Calculated properties

r2SCAN meta-GGA run on monoclinic magnesium tungstate finished: theoretical E_gap = 3.8 eV; vs observed: band gap = 4.06 eV (wolframite, direct, optical absorption)
HSE06 hybrid DFT run on magnesium selenate (Cmcm, orthorhombic) finished: theoretical E_gap = 5.5 eV